Within SCAN, Ga<sub>2</sub>ScAlO<sub>6</sub> (C2/m) (in the Lu<sub>2</sub>ScAlO<sub>6</sub> lattice) (remark: doubtful) is found to have a harmonic average of the effective mass of holes over crystal directions of 0.999 m₀.
Within rev-vdW-DF2, HfSnS2Se2 (P-3m1) is found to have a harmonic average of the effective mass of holes over crystal directions of 0.327 m₀.
Within DFT (PBEsol), ZrTiO<sub>4</sub> (P2/c) ((010)-plane biaxial strain: -3%, cell clamped out of plane) is found to have a harmonic average of the effective mass of holes over crystal directions of 1.515 m₀, a strain energy of 36.68 meV per atom and an average in-plane stress (tensile positive) of -19.83 GPa.
Within vdW-DF-cx, γ-MgH2 (Pbcn) is found to have a harmonic average of the effective mass of holes over crystal directions of 1.176 m₀.
HfSi<sub>3</sub>C<sub>4</sub> (P-43m) (Imm2-ordered, unlike-pair fraction 50%) was studied in DFT (LDA), where its harmonic average of the effective mass of holes over crystal directions equals 0.778 m₀, its Hill shear modulus equals 92.86 GPa, its VRH Young's modulus equals 242.1 GPa, its maximum zone-centre vibrational frequency of the computational cell equals 855.6 cm^-1, its energy relative to the Amm2 ordering equals 1.030 meV per atom and its Hill-averaged Poisson ratio equals 0.303.
Cd<sub>3</sub>GeS<sub>3</sub>Te (Amm2) was studied in DFT (PBEsol), where its harmonic average of the effective mass of holes over crystal directions equals 0.595 m₀.
wurtzite LiBr (P63mc) (at 3 GPa) was studied in WC, where its harmonic average of the effective mass of holes over crystal directions equals 0.917 m₀.
CaC<sub>2</sub> (P-1) was studied in optB86b-vdW, where its harmonic average of the effective mass of holes over crystal directions equals 2.190 m₀.
Within v2-sregTM, C<sub>32</sub>H<sub>30</sub>O<sub>8</sub>S<sub>2</sub> (P-1) (remark: doubtful) is found to have a harmonic average of the effective mass of holes over crystal directions of 5.424 m₀.
Within DFT (r2SCAN), Ga<sub>3</sub>Al<sub>2</sub>As<sub>5</sub> (I-4m2) is found to have a harmonic average of the effective mass of holes over crystal directions of 0.182 m₀.
Ra<sub>4</sub>SrTe<sub>5</sub> (R-3m) (in the Ba<sub>4</sub>SrTe<sub>5</sub> lattice) was studied in DFT (PBEsol), where its harmonic average of the effective mass of holes over crystal directions equals 0.428 m₀.
Ag2BeGeO4 (No. 82) was studied in DFT (PBEsol), where its harmonic average of the effective mass of holes over crystal directions equals 2.741 m₀.
Within DFT (PBEsol), FrKMnF5 (Pmmm) (+5.4% shear strain between [001] and [100]) (remark: doubtful) is found to have a harmonic average of the effective mass of holes over crystal directions of 2.079 m₀.
Within DFT (LDA), Mg<sub>5</sub>Zn<sub>2</sub>Se<sub>3</sub>Te<sub>4</sub> (R3m) is found to have a harmonic average of the effective mass of holes over crystal directions of 0.382 m₀.
C<sub>6</sub>H<sub>9</sub>N<sub>5</sub>Pd (P-1) (under 8 GPa pressure) was studied in HSE06+D3(BJ) (remark: doubtful), where its harmonic average of the effective mass of holes over crystal directions equals 2.018 m₀.
InSbSeTe<sub>2</sub> (R3m) was studied in TASK, where its harmonic average of the effective mass of holes over crystal directions equals 0.408 m₀ and its optical transition energy (median) equals 3.057 eV.